DFT results

We ran MS2 on BaSrTlInI6 in R3 (remark: doubtful: it includes the strain energy of another functional's geometry) and found that its mixing enthalpy with respect to R3 BaSrTl2I6 and R3 BaSrIn2I6 is 0.166 meV/atom.